Computed values

formula & space group & case & method & remark & result & observed \\
\hline
InPd2Pu2 & P4/mbm, no. 127 & - & HSE06 & not the ground state & density of states within about 0.2 eV of the Fermi energy 0.498 states/eV per atom; spin polarization near EF -1.18 %; largest atomic spin magnetic moment 4.798 μ_B & - \\
Al4Co2CuRu & I4/mmm, no. 139 & -1.5% biaxial strain in the (001) plane & PBEsol & - & average volume per atom 12.0 A^3/atom & - \\
GdCo2Ge2 & I4/mmm & - & PBEsol+DMFT & - & highest long-lived on-site d-electron moment in the paramagnetic (PM) phase 0.201 μ_B; instantaneous d-shell moment (maximum over sites) 1.413 μ_B; m*/m_band 1.322 & - \\
CdO4SnZn & Pmma, no. 51 & - & MACE-MPA-0 (machine-learned potential) & - & lowest q = 0 optical phonon frequency ν_opt (minus sign if imaginary) 50.18 cm^-1 & - \\
Cs2NbCl4I2 & I4/mmm & - & r2SCAN+SOC & - & density of states within about 0.2 eV of the Fermi energy 1.017 states/eV per atom & - \\
FeIO & P2/c, no. 13 & - & LDA & - & average volume per atom 18.4 A^3/atom & - \\
FeCoNi6 & P4/mmm & - & r2SCAN & - & density of states within about 0.2 eV of the Fermi energy 0.934 states/eV per atom; spin polarization near EF -70.63 %; Hill shear modulus 101.9 GPa; Young's modulus E in the Hill approximation 264.0 GPa; C11 374.9 GPa; C12 96.91 GPa & - \\
Ba4Ga6O12S & I-43m, no. 217 & - & PBEsol & - & strong-absorption edge at α = 10 × 10⁴ cm⁻¹ 4.173 eV; reflectivity at 589 nm 10.12 %; index of refraction at 589 nm 1.933; k at 589 nm 0.000; index of refraction at 193 nm 1.949; k at 193 nm 0.472 & - \\
Co3NiSi4Zr2 & C222, no. 21 & - & SevenNet-l3i5 (machine-learned potential) & - & formation energy -0.83 eV/atom & - \\
O8SnV3 & P2, no. 3 & +0.75% biaxial strain in the (100) plane & HSE06 & - & net spin moment 0.25 μB per atom & - \\
BaCd4O6Sr & C2/m, no. 12 & - & r2SCAN & doubtful & mh* (harmonic average over directions) 1.141 m_e & - \\
HfO8Ti3 & C222, no. 21 & - & PBEsol & - & formation energy -3.27 eV/atom & - \\
CuNi3Pt4 & P4/mmm, no. 123 & - & r2SCAN & - & density of states within about 0.2 eV of the Fermi energy 0.865 states/eV per atom; spin polarization near EF -58.19 %; largest atomic spin magnetic moment 1.014 μ_B & - \\
Hg2Pb3S4Se & I-4m2 & - & r2SCAN & - & calculated direct gap Eg,dir 1.130 eV & - \\
CuNi4Pt3 & I4/mmm, no. 139 & - & PBEsol & - & lowest q = 0 optical phonon frequency ν_opt (minus sign if imaginary) 93.24 cm^-1 & - \\
zincblende vanadium monosulfide & - & - & HSE06 & - & net spin moment 1.20 μB per atom & - \\
Se2SnSr & Cm, no. 8 & - & vdW-DF & - & me* 0.22 m_e & - \\
cubic perovskite CaO3V & - & - & PBEsol & - & net spin moment 0.05 μB per atom & - \\
alpha-zinc phosphide & P4_2/nmc, no. 137 & -2.4% uniaxial strain along [001] & PBE0@PBE & - & calculated direct gap Eg,dir 1.509 eV & unstrained Zn3P2 (P42/nmc): band gap 1.5 eV (300 K, direct) \\
Ag5Mg4Sc & P4/mmm, no. 123 & - & TM & - & density of states within about 0.2 eV of the Fermi energy 0.417 states/eV per atom & - \\
Ag2Cl6KP & R3, no. 146 & - & PBEsol & - & calculated band gap 2.67 eV & - \\
Hf2SSe5Ti & P3m1, no. 156 & +1% biaxial strain in the (0001) plane & HSE06+D3 & - & calculated direct gap Eg,dir 0.889 eV; energy difference ΔE with respect to the unstrained lattice 2.367 meV/atom; half-trace of the in-plane stress tensor (compression negative) 1.528 GPa & - \\
HfZn3Ga3 & R-3m & -1.5% biaxial strain in the (0001) plane & WC & - & calculated band gap 0.00 eV & - \\
Tl2PbF2I4 & I4/mmm & - & SevenNet-l3i5 (machine-learned potential) & - & formation energy -0.99 eV/atom & - \\
Mo2Ta & Fd-3m, no. 227 & - & LDA & - & compression modulus 260 GPa & - \\
CoFe3MnPd & P3m1, no. 156 & at 20 GPa & HSE06 & - & net spin moment 2.45 μB per atom & - \\
nickel(II) oxide & I4/mmm, no. 139 & spins 120° spiral & rev-vdW-DF2 & - & net spin moment 0.00 μB per atom & - \\
Cr2GeMo & Ama2, no. 40 & - & r2SCAN & - & longest Mo bond length in the first coordination shell 2.890 Å & - \\
Fe3Mn2NiPt2 & Pmm2, no. 25 & - & PBEsol & not the ground state; doubtful: it relaxed to a cell whose proportions differ from the given one's by over 8% & formation energy -0.02 eV/atom & - \\
GeP4SnTl2 & Fmm2, no. 42 & - & r2SCAN & - & calculated band gap 0.00 eV & - \\
FeTe3 & P2_1/m, no. 11 & - & optB88-vdW & - & density of states within about 0.2 eV of the Fermi energy 0.732 states/eV per atom & - \\
silicon monoselenide & F-43m, no. 216 & - & rev-vdW-DF2 & - & density of states within about 0.2 eV of the Fermi energy 0.399 states/eV per atom; Fermi-surface average of vF 5.559 10⁵ m/s; energy per atom referenced to the Cmc21 structure 675.2 meV/atom & - \\